DFT results

Calculations on an O atom (bonded to 1 Ga and 3 Zn; 2.80 Å from the defect) at an O vacancy holding two H (charge 0; as two H on metals; the missing O was bonded to 4 Zn; nearest metals Zn at 1.7 Å, Zn at 1.8 Å, Zn at 2.8 Å, Zn at 2.9 Å and Zn at 3.7 Å) in non-crystalline Ga-Zn oxide of metal composition Ga:Zn = 1:5 with LAK on r2SCAN geometries (remark: such values missed their lab check; a learned potential made the glass) yield a quadrupole coupling C_Q of ¹⁷O of 2.31 MHz.

With r2SCAN with semicore states, we obtain for an O atom (bonded to 4 In at 2.11 to 2.27 Å) in non-crystalline In-Zn oxide of metal composition In:Zn = 1:1 (melt-quench model no. 4, without defects) (remark: such values missed their lab check; a learned potential made the glass) a quadrupole coupling C_Q of ¹⁷O of 1.12 MHz.